Calculated properties

[PET-OMat-S (machine-learned potential)] TaSiC2 [P3m1], P3m1 atomic arrangement with 12% mixed pairs: energy relative to the P3m1 order with 25% unlike pairs = -51.94 meV/atom
[r²SCAN+D3(BJ)] HfSSe [P3m1], P3m1 atomic arrangement with 50% mixed pairs: energy relative to the P3m1 order with 25% unlike pairs = -2.409 meV/atom
[DFT (PBEsol)] CdZnS2 [P6_3mc], P3m1 atomic arrangement with 50% mixed pairs (remark: doubtful: it includes the strain energy of another functional's geometry): energy relative to the P3m1 order with 25% unlike pairs = -0.347 meV/atom
[GFN1-xTB (tight binding)] GeSiC2 [P63mc]: energy relative to the P3m1 order with 25% unlike pairs = -8.792 meV/atom
[RPBE] SnSiC2 [P3m1], P3m1 atomic arrangement with 12% mixed pairs (remark: doubtful: it includes the strain energy of another functional's geometry): energy relative to the P3m1 order with 25% unlike pairs = 5.635 meV/atom
[DFT (r2SCAN)] MgZnO2 [P3m1], P3m1 atomic arrangement with 12% mixed pairs (remark: doubtful: it includes the strain energy of another functional's geometry): energy relative to the P3m1 order with 25% unlike pairs = 0.971 meV/atom
[DFT (PBE)] In3GaAl2N6 [P3m1], P3m1 order with 12% unlike pairs (remark: doubtful: it includes the strain energy of another functional's geometry): energy relative to the P3m1 order with 25% unlike pairs = -2.720 meV/atom
[revPBE] In2PSb [P3m1], P3m1 atomic arrangement with 12% mixed pairs (remark: doubtful: it includes the strain energy of another functional's geometry): energy relative to the P3m1 order with 25% unlike pairs = -1.520 meV/atom
[MACE-MPA-0+D3(BJ) (machine-learned potential)] InGaN2 [P3m1], P3m1 atomic arrangement with 38% mixed pairs: energy relative to the P3m1 order with 25% unlike pairs = -3.517 meV/atom
[DFT (PBE)] GaAlN2 [P3m1], P3m1 atomic arrangement with 12% mixed pairs: energy relative to the P3m1 order with 25% unlike pairs = -0.750 meV/atom
[PET-MAD-S 1.6 (machine-learned potential)] Hf2Se3Te [P-3m1], P3m1 order with 12% unlike pairs (remark: doubtful: it includes the strain energy of another functional's geometry): energy relative to the P3m1 order with 25% unlike pairs = 2.670 meV/atom
[DFT (PBE)] Ga3Al5As8 [P3m1], P3m1 atomic arrangement with 38% mixed pairs: energy relative to the P3m1 order with 25% unlike pairs = 0.521 meV/atom
[PBE+U] MgCuO2 [P3m1], P3m1 atomic arrangement with 38% mixed pairs (remark: doubtful: it includes the strain energy of another functional's geometry): energy relative to the P3m1 order with 25% unlike pairs = -156.5 meV/atom
[Stillinger-Weber (force field)] Zn2SeS [P3m1], P3m1 order with 38% unlike pairs: energy relative to the P3m1 order with 25% unlike pairs = 1.122 meV/atom
[hybrid DFT (HSE06)] HgZnSe2 [P6_3mc], P3m1 atomic arrangement with 50% mixed pairs (remark: doubtful: it includes the strain energy of another functional's geometry): energy relative to the P3m1 order with 25% unlike pairs = 0.782 meV/atom
[optB88-vdW] HfSiC2 [P3m1], P3m1 atomic arrangement with 12% mixed pairs: energy relative to the P3m1 order with 25% unlike pairs = -33.70 meV/atom
[DFT-LDA] InGaP2 [P3m1], P3m1 atomic arrangement with 12% mixed pairs: energy relative to the P3m1 order with 25% unlike pairs = -0.054 meV/atom
[DFT (PBEsol)] In2PAs [P3m1], P3m1 atomic arrangement with 50% mixed pairs: energy relative to the P3m1 order with 25% unlike pairs = 0.167 meV/atom
[DFT (PBE)] InAlN2 [P3m1], P3m1 order with 50% unlike pairs: energy relative to the P3m1 order with 25% unlike pairs = -0.910 meV/atom
[PBE+D4] Ga4TeSe2S [P3m1], P3m1 atomic arrangement with 12% mixed pairs (remark: doubtful: it includes the strain energy of another functional's geometry): energy relative to the P3m1 order with 25% unlike pairs = 0.486 meV/atom
[revPBE+D3] Ga4Te2SeS [P3m1], P3m1 atomic arrangement with 0% mixed pairs (remark: doubtful: it includes the strain energy of another functional's geometry): energy relative to the P3m1 order with 25% unlike pairs = 1.846 meV/atom
[DFT-LDA] 1T-PtSSe, P3m1 atomic arrangement with 50% mixed pairs (remark: doubtful: it includes the strain energy of another functional's geometry): energy relative to the P3m1 order with 25% unlike pairs = -4.688 meV/atom
[SevenNet-l3i5 (machine-learned potential)] TiSiC2 [P3m1], P3m1 atomic arrangement with 12% mixed pairs: energy relative to the P3m1 order with 25% unlike pairs = -11.54 meV/atom
[PET-MAD-S 1.6 (machine-learned potential)] Ga5Al3As8 [P3m1], P3m1 atomic arrangement with 38% mixed pairs: energy relative to the P3m1 order with 25% unlike pairs = 0.351 meV/atom
[PBE0] InScN2 [P3m1], P3m1 atomic arrangement with 50% mixed pairs (remark: doubtful: it includes the strain energy of another functional's geometry): energy relative to the P3m1 order with 25% unlike pairs = 8.364 meV/atom
[DFT-LDA] Pt4S3Se5 [P3m1], P3m1 atomic arrangement with 12% mixed pairs (remark: doubtful: it includes the strain energy of another functional's geometry): energy relative to the P3m1 order with 25% unlike pairs = 2.116 meV/atom
[hybrid DFT (HSE06)] Ga2SbAs [P3m1], P3m1 atomic arrangement with 12% mixed pairs (remark: doubtful: it includes the strain energy of another functional's geometry): energy relative to the P3m1 order with 25% unlike pairs = -1.263 meV/atom